First-principles data

Within DFT-HSE06, Co substituting for Zn (site 4 of 7) in MgZn7O8 (space group R3m) (1 in 21) (remark: doubtful) is found to have a calculated widest band gap in the vicinity of the Fermi level of 2.090 eV.

W replacing Zr (14-fold site) in Zr5Si3 (space group Fmmm) (1 out of 20) was studied in DFT-PBEsol, where its mean density of states in a window of roughly ±0.4 eV centred on EF equals 0.870 states/eV per atom.